Computed values

r2SCAN+rVV10 predicts that a surface Ru atom (bonded to 9 Ru, and to Cl of the adsorbate; 1.2 Å below the adsorbate-free surface's top heavy atom; one of 5 alike) beside reacted TiCl4 (split into Cl3Ti (on O and Ru) and Cl (on Ru)) on Ru(0001), with a quarter layer of O in hcp hollows (2×2) (coverage 0.99 per nm²) (remark: other products may be lower) has a shortest Ru-Ru bond distance of 2.58 Å, a longest Ru-Ru bond distance of 2.72 Å and a distance from surface Ru to the bonded Cl atom of the adsorbate of 2.43 Å.